First-principles data

| compound | symmetry | case | functional | remark | result |
|---|---|---|---|---|---|
| alpha-cristobalite SiO2 (101) surface, single silanol coverage 4.9 /nm² | - | reaction O-Hf(NEtMe)3* + iPrOH → O-Hf(NEtMe)2(OiPr)* + HNEtMe (co-reactant's ligand exchange; following O-H* + Hf(NEtMe)4 → O-Hf(NEtMe)3* + HNEtMe; the grafted Hf is bonded to one O and one OH of the surface), 1.63 nm² cell | r2SCAN+rVV10 | the saddle covers only part of the step | Bader charge of the reacting Hf atom at the transition state 2.56 e; Bader charge of the reacting N atom at the transition state -1.24 e |
| gas-phase dissociation SeCl(OMe) → SeCl + OCH3 | - | - | PBE0-D3(BJ)//ωB97X-D3(BJ) | not checked against measurements | bond dissociation energy at 0 K 2.19 eV |
| perovskite-phase CaTiO3 with Hf occupying 2 of the Ti sites in 8 formula units | - | one quasi-random cell, stress-free, space group P21, pseudocubic axes a ≤ b ≤ c, single domain at 0 K and fixed strain | r2SCAN+rVV10 with PBEsol's Born charges and ε∞ | this method missed its lab check; a very soft mode makes the permittivity uncertain along one axis; functionals disagree over twofold along one direction; r2SCAN+rVV10 overestimates undoped CaTiO3's permittivity | mean static permittivity 173; static permittivity along a 324; static permittivity along b 112; static permittivity along c 84.1 |
| β-N4Si3 | P6_3/m | interstitial C atom, charge +2, atom: N with 1 C at 1.39 Å and 3 Si at 1.85 to 1.96 Å, 1.4 Å from the defect | r2SCAN ΔSCF | such values missed their lab check | core-level N 1s binding-energy shift (relative to the same site in the perfect crystal) 3.44 eV; core-level N 1s binding-energy shift (relative to the mean over N's sites in the perfect crystal) 3.13 eV; initial-state part of the N 1s shift (relative to the same site in the perfect crystal) 3.79 eV; final-state (screening) part of the N 1s shift (relative to the same site in the perfect crystal) -0.35 eV |
| reaction Ni(iPr-amd)2(g) + 4 SiH3Cl(g) → NiSi2(s) + 2 CH3CH(CH3)NCCH2(g) + 2 SiCl2(g) + 2 CH3CN(g) + C2H2(g) + 10 H2(g) | - | iPr-amd: N,N'-diisopropylacetamidinate | ωB97M-V with measured sublimation enthalpies and rev-vdW-DF2's formation energy of the solid | this method missed its lab check | reaction enthalpy at 298 K 8.95 eV |
| free pair of neutral yttrium and tantalum atoms | - | lowest electronic state found, relative to the separate atoms | scalar-relativistic Hartree-Fock | not checked against measurements | interaction energy (0.35 Å apart) 9616.2 eV; interaction energy (0.4 Å apart) 6598.8 eV; interaction energy (0.45 Å apart) 4649.5 eV; interaction energy (0.5 Å apart) 3300.5 eV; interaction energy (0.6 Å apart) 1724.2 eV; interaction energy (0.7 Å apart) 979.0 eV |
| Zr5Sn3S | P63/mcm | r2SCAN structure | HSE06 + Boltzmann transport with a constant mean free path | the same calculation in r2SCAN missed its lab check; a component's sign depends on the scattering that is assumed; so anisotropic that a polycrystal's value can lie far from the mean | ordinary weak-field Hall coefficient at 295 K (negative if electron-like) (field along a) -0.140 ×10⁻¹⁰ m³/C; ordinary weak-field Hall coefficient at 295 K (negative if electron-like) (field along c) 1.79 ×10⁻¹⁰ m³/C; ordinary weak-field Hall coefficient at 295 K (negative if electron-like) (averaged over directions) 0.505 ×10⁻¹⁰ m³/C |
| c-BN | - | native B interstitial, charge 0, spin 1/2, about C2v symmetry, nucleus: B with 3 N at 1.54 to 1.57 Å and 1 B at 1.55 Å, 2.33 Å from the atom with the most spin, mean of 2 alike | r2SCAN on HSE06 geometries | - | quadrupole coupling eQVzz/h of ¹¹B -1.81 MHz; net spin on the atom (in its Voronoi cell) 0.137 electrons |